{"formula": "Ra6Sb2Se3", "sg": "C2/m", "xc": "r²SCAN", "total magnetic moment per atom [μ_B/atom]": 0.00}
{"formula": "calcite-type AlBO3", "xc": "r2SCAN0", "total magnetic moment per atom [μ_B/atom]": 0.00}
{"formula": "Th2VN3 (thorium vanadium nitride)", "sg": "Immm", "xc": "r²SCAN", "total magnetic moment per atom [μ_B/atom]": 0.00}
{"formula": "ZrCo2Be2", "sg": "I4/mmm", "xc": "r²SCAN", "total magnetic moment per atom [μ_B/atom]": 0.00}
{"formula": "KNaPdTe2 (potassium sodium palladium telluride)", "sg": "Imm2", "xc": "r²SCAN", "total magnetic moment per atom [μ_B/atom]": 0.00}
{"formula": "cubic perovskite RbPbF3", "sg": "Pm-3m", "xc": "r²SCAN", "total magnetic moment per atom [μ_B/atom]": 0.00}
{"formula": "AcCoO3 (actinium cobalt oxide)", "sg": "R-3c", "xc": "r2SCAN+U", "total magnetic moment per atom [μ_B/atom]": 0.40}
{"formula": "ZrNbMoB6", "sg": "R-3m", "xc": "PBE", "total magnetic moment per atom [μ_B/atom]": 0.00}